Simulation summary

hexagonal zinc selenide | PBE+D3 | calculated minimum vertical band gap 1.512 eV; vs experimental value: band gap = 2.8 eV (wurtzite, 300 K, direct)
Sb2Te3 (antimony telluride), sheet, -3% biaxial strain in its plane | DFT-HSE06 | calculated electronic band gap 1.07 eV
orthorhombic MnFePtCo5 [Pmmm, #47] | DFT (LDA) (remark: doubtful: it includes the strain energy of another functional's geometry) | ΔHf 0.03 eV per atom
hexagonal WMo2N3 [P-6m2, #187] | PET-MAD-S 1.6 (machine-learned potential) | Voigt–Reuss–Hill shear modulus 173.2 GPa | Hill Young's modulus EH 437.3 GPa | total-energy difference E − E(ordered P-3m1) 3.326 meV/atom
rhombohedral BiAlO3, -2% biaxial strain in the (0001) plane | CHGNet 0.3.0+D3(BJ) (machine-learned potential) | average volume per atom 10.8 Å³ per atom
monoclinic Ba2LaTaO6 [C2/m, #12] | GW (G0W0 from PBE) | calculated electronic band gap 4.97 eV
monoclinic ordered In0.375Ga0.25Al0.375N [Pm, #6] | DFT-r2SCAN | average volume per atom 12.5 Å³ per atom
orthorhombic GaAlNSb [Pmc21, #26] | DFT-PBEsol (remark: doubtful) | density of states within about 0.2 eV of the Fermi energy 0.370 states/eV per atom